SiGe (space group Imm2, #44), -1% biaxial strain in the (001) plane by PBE => volume 21.7 Å³/atom
HfTa3C4 (space group Pm-3m, #221) by AM05 => density of states within about 0.2 eV of the Fermi level 0.273 states/eV per atom